Computed values

Formula & Symmetry & System & Method & Remark & Result & lab value \\
\hline
NaAgMgGeO4 & Pc & - & r²SCAN & - & ρ 4.47 g/cm3; formation energy with respect to competing phases 31 meV per atom; E_coh 4.46 eV per atom & - \\
Ag2Pt2Ti2O9 & P-3c1 & - & r²SCAN & - & net magnetization 0.00 μB per atom & - \\
CsBa7Ni9Ru3Zn4GeAs15 & Pmm2 & (001) surface, slab: large & r²SCAN & - & E_ads of CO (r2SCAN) -0.24 eV & - \\
orthorhombic Nb₂AgSe₄ & Cmcm & - & r²SCAN & - & bulk modulus B 62 GPa & - \\
monoclinic Ti₂BiO₄ & C2/m & - & r²SCAN & - & net magnetization 0.01 μB per atom & - \\
tetragonal CdPt & P4/mmm & (201)-oriented surface & r²SCAN & - & work function 4.35 eV & - \\
monoclinic CdHgAgTe₃ & C2/m & - & r2SCAN+rVV10 & - & net magnetization 0.00 μB per atom & - \\
orthorhombic Fe₂Sr₂BaN₄ & Immm & - & r²SCAN & - & formation energy from the elements -0.66 eV per atom & - \\
tetragonal PbIr₄SrGe₂Si₂ & P4/mmm & - & r²SCAN & - & cell volume per atom 18.3 Å^3/atom & - \\
ThPaSe4 & P2/m & no spin & r2SCAN+D4 & - & ρ 6.66 g/cm3; total density of states (TDOS) at E_F 1.508 per eV per atom & - \\
δ-AlLiO₂ & - & - & r²SCAN & - & ρ 3.53 g/cm3; formation energy with respect to competing phases 32 meV per atom; E_coh 5.65 eV per atom & density = 3.51 g/cm³ (δ) \\
rhombohedral Re₅WZr₃ & R3̄m & - & the RPA on formation and cohesion (on r2SCAN's orbitals) & - & RPA cohesive energy 7.60 eV per atom & - \\
orthorhombic SnZnLiSbO₆ & Pnn2 & - & r2SCAN+rVV10 & - & formation energy from the elements -1.85 eV per atom & - \\
orthorhombic Al₄W₃₂BaGe₄B₃₂ & Cmmm & - & r²SCAN & - & formation energy from the elements -0.31 eV per atom & - \\
orthorhombic antiperovskite Ca₃PN & - & - & derived from a search for surface states (r2SCAN) & may differ on a face or cut of like energy & semi-local surface gap normalised to the bulk value, E_g,surf/E_g,bulk 47 % & - \\
RhPdIn2 & Fm-3m & (331) surface & r²SCAN & - & surface energy γ 1.05 J/m^2 & - \\